Calculated properties

compound & system & functional & remark & hole capture barrier E$_{b}$ (classical, CCD, initial charge state q = 0) [eV] & non-radiative hole-capture barrier by Marcus theory, starting from charge state 0 [eV] \\
\hline
m-HfO$_{2}$ & In atom occupying a Hf lattice site, N↑ − N↓ equivalent to 2 μB at q = +1 and 1 μB at q = 0 & DFT-HSE06 & the same atoms are lower as another defect; the host also self-traps holes; from an extrapolated curve; such barriers missed their lab check, and real ones can be far lower & 0.11 & 0.12 \\